DFT results

Calculations on the O2 interstitial in melt-quenched amorphous InGaZnO4 (quench rate: 270 K/ps) (site: beside a void, form at q = 0: triplet O2, metal bonds: none on the first O, In at 2.52 Å on the second O) with r2SCAN (remark: a learned potential made the glass; not checked against measurements, and a related check on crystals missed; one site in one model; in a larger cell the conduction band may take its electrons) yield a (0/2-) charge transition level below the CBM of 0.20 eV and a (-/2-) charge transition level below the CBM of -0.03 eV.